Task: estimate the DFT-r2SCAN result for Cu substituting for Au in Mn2AuS4 in Fd-3m (1 in 4) (remark: doubtful: it includes the strain energy of another functional's geometry).
Answer: energy of substitution -1.00 eV

Q: What does DFT-HSE06 give for the (0 0 1) surface of Fe3Ni8 in C2/m (8.6 Å thick layer) (remark: doubtful: the cells may be in different spin or electronic states, so their differences needn't come from the stated change)?
A: The near-Fermi-level density of states (DOS, window half-width ≈ 0.2 eV) is 0.213 states/eV per atom, the spin polarization near the Fermi level is 3.74 % and the maximum local spin moment is 3.541 μ_B.

Task: estimate the DFT (LDA) result for the (11-20) surface of V4ZnGeC2 in P-6m2 (5.9 Å film) (remark: doubtful: it includes the strain energy of another functional's geometry).
Answer: surface energy 3.12 J m⁻²

Q: What does DFT-HSE06 give for palladium replacing zinc (Pd_Zn) in Zn2SiO4-II (on 1 of 12 sublattice sites)?
A: The calculated max. energy gap near EF is 2.969 eV, the calculated E_gap (HOMO-LUMO) is 2.969 eV, the net spin magnetic moment per cell is 2 μ_B and the maximum local spin moment is 1.397 μ_B.
Experimentally, undoped Zn2SiO4 (willemite, R-3) has a band gap of 5.4 eV.

Q: What does DFT-HSE06 give for Ta2MoPt5 in Cmmm?
A: The volume per atom is 15.5 Å³ per atom.

Task: estimate the PET-MAD-S 1.6+D3(BJ) (machine-learned potential) result for Sr2OPo in P4/nmm (remark: without LO-TO splitting).
Answer: maximum zone-center phonon frequency (no LO-TO splitting) 399 1/cm

Q: What does HISS give for NbSe2 in P63/mmc?
A: The near-Fermi-level density of states (DOS, window half-width ≈ 0.4 eV) is 0.512 states/eV per atom.

Task: estimate the MACE-MPA-0 (machine-learned potential) result for Ca2CoNiO2 in I-42m.
Answer: S-wave velocity of the polycrystalline material 2.982 km s⁻¹ and θD^el 393.9 K